Calculated properties

IrRh₄Cr₃ in I4/mmm was studied in DFT-r2SCAN, where its zz component of the Ir electric-field-gradient tensor in its principal axis system equals -6.66 ×10²¹ V/m², its η of the EFG at Ir equals 0.00, its magnitude of the Ir quadrupole coupling constant equals 131 MHz and its maximum iridium nuclear quadrupole resonance (NQR) frequency equals 65.7 MHz.
Within DFT-r2SCAN, recoil-free γ-ray resonance absorption by iridium-193 in Ir₂TaTi₅ in P4̄m2 is found to have a ΔE_Q(Ir) of -0.70 mm/s, a zz component of the Ir electric-field-gradient tensor in its principal axis system of -4.52 ×10²¹ V/m² and a η of the EFG at Ir of 0.25.
Ag₂SrSe₂ in P3̄m1 was studied in GW (G0W0 from r2SCAN), where its calculated band gap equals 1.80 eV.
Fe2PdPt9 in P4/mmm was studied in r2SCAN + spin-orbit coupling, where its iron orbital moment m_orb for S ∥ c equals 0.086 μB, its palladium orbital moment m_orb for S ∥ c equals -0.011 μB, its iron orbital moment m_orb for S ∥ a equals 0.074 μB and its palladium orbital moment m_orb for S ∥ a equals -0.028 μB.
PbHgRb₂ in Cmcm was studied in DFT-r2SCAN, where its zz component of the Hg electric-field-gradient tensor in its principal axis system equals -54.5 ×10²¹ V/m² and its η of the EFG at Hg equals 0.35.
Within DFT-r2SCAN, Sn₄Cu₂Pt in R3̄m is found to have a zz component of the Pt electric-field-gradient tensor in its principal axis system of -10.3 ×10²¹ V/m² and a η of the EFG at Pt of 0.00.
Within HSE06 + spin-orbit coupling, holes in BiAsSe3 in P21/m is found to have a peak thermoelectric power factor per relaxation time at 600 K for a thermopower magnitude of 100 μV/K or more of 23 ×10¹⁰ W/(m K² s).
Within r2SCAN + spin-orbit coupling, Mn2Ge in P-62m is found to have an anisotropy field of 0.16 T.
Recoil-free γ-ray resonance absorption by gold-197 in In₃AuY in I4mm was studied in DFT-r2SCAN, where its ΔE_Q(Au) equals -0.24 mm/s, its zz component of the Au electric-field-gradient tensor in its principal axis system equals -2.28 ×10²¹ V/m² and its η of the EFG at Au equals 0.00.
In experiments on ZnFe2O4 (spinel, Fd-3m), the Curie-Weiss temperature is 120 K. Within DFT-r2SCAN, ZnFe₂O₄ (zinc ferrite) in P3m1 is found to have an asymptotic Curie temperature of -382 K.
Sr5Ca2Zn in Pbam was studied in DFT-r2SCAN, where its magnitude of the Zn quadrupole coupling constant equals 1.64 MHz and its maximum zinc nuclear quadrupole resonance (NQR) frequency equals 0.448 MHz.
InCrAsO6 in P42nm was studied in r2SCAN + spin-orbit coupling, where its anisotropy constant K equals 0.040 MJ/m³ and its MAE equals 0.023 meV per magnetic atom.
an In₀.₂₅Al₀.₇₅As₀.₃₇₅P₀.₆₂₅/GaAs heterostructure (substrate: GaAs(001)) was studied in HSE06 + spin-orbit coupling, where its conduction band offset of GaAs with respect to In₀.₂₅Al₀.₇₅As₀.₃₇₅P₀.₆₂₅ equals -0.076 eV.
FeCoY₂O₆ in C2/m was studied in r2SCAN+U, where its ⟨V_Bader⟩(Y) equals 12.4 Å3, its ⟨V_Bader⟩(Co) equals 7.1 Å3, its ⟨V_Bader⟩(Fe) equals 7.1 Å3 and its ⟨V_Bader⟩(O) equals 11.5 Å3.
Recoil-free γ-ray resonance absorption by gold-197 in AuPtSr₂ in P4/mmm was studied in DFT-r2SCAN, where its ΔE_Q(Au) equals 0.30 mm/s, its zz component of the Au electric-field-gradient tensor in its principal axis system equals 2.81 ×10²¹ V/m² and its η of the EFG at Au equals 0.00.
Within r2SCAN + spin-orbit coupling, KMn(SO4)2 in C2/m is found to have a μ_orb of Mn (spins ∥ [1 −0.04 0.33]) of -0.025 μB and a μ_orb of Mn (spins ∥ [−0.24 0.14 1]) of -0.004 μB.
Recoil-free γ-ray resonance absorption by iridium-193 in Cu₂IrSr in R3m was studied in DFT-r2SCAN, where its ΔE_Q(Ir) equals 3.24 mm/s, its zz component of the Ir electric-field-gradient tensor in its principal axis system equals 21.0 ×10²¹ V/m² and its η of the EFG at Ir equals 0.00.
A chromium substitutional on magnesium (CrMg) in Bi₂MgO₆ (magnesium bismuthate) in P4₂/mnm (in equilibrium with the host's decomposition products) was studied in r2SCAN with HSE06 band edges (remark: further charges may be stable), where its formation energy with the Fermi level at midgap equals 0.11 eV.
Sn₂ZnSr₈ in C2/m was studied in DFT-r2SCAN, where its zz component of the Zn electric-field-gradient tensor in its principal axis system equals -1.65 ×10²¹ V/m², its η of the EFG at Zn equals 0.53, its magnitude of the Zn quadrupole coupling constant equals 4.87 MHz, its maximum zinc nuclear quadrupole resonance (NQR) frequency equals 1.39 MHz, its zz component of the Sn electric-field-gradient tensor in its principal axis system equals 4.77 ×10²¹ V/m² and its η of the EFG at Sn equals 0.98.
HgLa₂C₂ in C2/c was studied in DFT-r2SCAN, where its magnitude of the Hg quadrupole coupling constant equals 137 MHz and its maximum mercury nuclear quadrupole resonance (NQR) frequency equals 68.5 MHz.
RbWO₈P₂ in P2₁/c (300 K) was studied in r2SCAN+U, where its phononic part of the thermal conductivity for heat flow along the crystallographic a axis equals 1.4 W m-1 K-1, its lattice thermal conductivity along [010] equals 0.92 W m-1 K-1 and its lattice thermal conductivity along [001] equals 0.80 W m-1 K-1.
Sr₅Ge₂As in I4/mcm was studied in DFT-r2SCAN, where its nearest-neighbour Ge–Ge distance equals 2.66 angstrom, its first-neighbor distance r(Sr–Ge) equals 3.25 angstrom and its first-neighbor distance r(Sr–As) equals 3.44 angstrom.
PtRhY₃ in P2₁/c was studied in DFT-r2SCAN, where its zz component of the Pt electric-field-gradient tensor in its principal axis system equals -23.5 ×10²¹ V/m² and its η of the EFG at Pt equals 0.33.
BeGdRbSe₃ in Cmcm was studied in r2SCAN+rVV10, where its Néel point equals 3.4 K.
Within DFT-r2SCAN, Al₂GaCo₃ in P4/mmm is found to have an asymptotic Curie temperature of -286 K.
TlHgGaCl4 in C2/m was studied in r2SCAN+rVV10, where its zz component of the Hg electric-field-gradient tensor in its principal axis system equals -2.61 ×10²¹ V/m², its η of the EFG at Hg equals 0.41, its magnitude of the Hg quadrupole coupling constant equals 24.5 MHz and its maximum mercury nuclear quadrupole resonance (NQR) frequency equals 12.6 MHz.
AgIrMg₂ in P4/mmm was studied in DFT-r2SCAN, where its magnitude of the Ir quadrupole coupling constant equals 311 MHz and its maximum iridium nuclear quadrupole resonance (NQR) frequency equals 155 MHz.
Within DFT-r2SCAN, SnGa₂Ir in Cmcm is found to have a zz component of the Ir electric-field-gradient tensor in its principal axis system of 11.9 ×10²¹ V/m², a η of the EFG at Ir of 0.78, a magnitude of the Ir quadrupole coupling constant of 235 MHz and a maximum iridium nuclear quadrupole resonance (NQR) frequency of 129 MHz.
Holes in PtYGe₂ in Immm was studied in r2SCAN + spin-orbit coupling (remark: The undoped crystal's own electrons and holes change the coefficient by 10 μV/K or more up to 10²¹ per cm³ at 300 K, up to 10²¹ at 600 K and up to 10²¹ at 900 K, and the second set's often at heavier doping and lower temperature too. Those values hang on the overlap, and on giving electrons and holes the same relaxation time. HSE06 gives these bands no gap), where its maximum PF/τ at 900 K equals 2.3 ×10¹⁰ W/(m K² s).
IrLa₃O₇ in Cmcm was studied in DFT-r2SCAN, where its zz component of the Ir electric-field-gradient tensor in its principal axis system equals -30.0 ×10²¹ V/m², its η of the EFG at Ir equals 0.85, its magnitude of the Ir quadrupole coupling constant equals 592 MHz and its maximum iridium nuclear quadrupole resonance (NQR) frequency equals 330 MHz.
Pa₃Tl₂KS₈ in R3m was studied in DFT-HSE06, where its calculated minimum vertical gap between the valence and conduction bands equals 0.30 eV.
MgNiRh2B in P4/mmm was studied in r2SCAN + spin-orbit coupling, where its rhodium orbital moment m_orb for S ∥ c equals 0.011 μB, its nickel orbital moment m_orb for S ∥ a equals 0.009 μB and its rhodium orbital moment m_orb for S ∥ a equals 0.024 μB.